the reaction Mo((CH3)3CN)2(N(CH3)2)2* → Mo(CH3C(CH2)(CH3)N)((CH3)3CN)(N(CH3)2)2* + H* on Mo(321) precovered with 16.2 B per nm² (1.67 nm² cell) was studied in harmonic transition-state theory on rev-vdW-DF2 (remark: this method missed its lab check on clean surfaces' barriers; the barrier may be far too high, as the path may not begin at the reactant's lowest pose; may be too fast, as any rise to the separated fragments isn't counted), where its reactive sticking coefficient at 300 °C (log10) equals 0.0.
Within harmonic transition-state theory on RPBE//rev-vdW-DF2, the reaction Ru(dmpd)2* → Ru(dmpd)* + dmpd* on Ru(10-15) precovered with 5.9 CO per nm² (1.69 nm² cell, dmpd: 2,4-dimethylpentadienyl) (remark: a lower path may have been missed; any barrier to entering the layer is left out; DFT didn't follow the whole path; may be too fast, as any rise to the separated fragments isn't counted) is found to have a log10 γ (reaction probability per gas-phase collision with the surface, no blocking by the layer, 300 °C) of -16.9.
the reaction Rh(CH2CHCHCH2)(Cp)* → Rh(CH2CHCCH2)(Cp)* + H* on Rh(111) precovered with 7.6 CO per nm² (A = 1.57 nm²) was studied in harmonic transition-state theory on rev-vdW-DF2 (remark: this method missed its lab check on clean surfaces' barriers; may be too fast, as any rise to the separated fragments isn't counted), where its log10 γ (reaction probability per gas-phase collision with the surface, no blocking by the layer, 300 °C) equals 0.0.
Within harmonic transition-state theory on optB88-vdW//rev-vdW-DF2, IrH(PF3)4* → Ir(PF3)4* + H* on Ir(111) precovered with 1.9 PF3/nm² (A = 1.61 nm²) (remark: the same calculation in rev-vdW-DF2 missed its lab check on clean surfaces' barriers; any barrier to entering the layer is left out; no saddle, as the path falls straight to the products; may be too fast, as any rise to the separated fragments isn't counted; further bonds break past the saddle) is found to have a log10 γ (reaction probability per gas-phase collision with the surface, no blocking by the layer, 300 °C) of -0.1.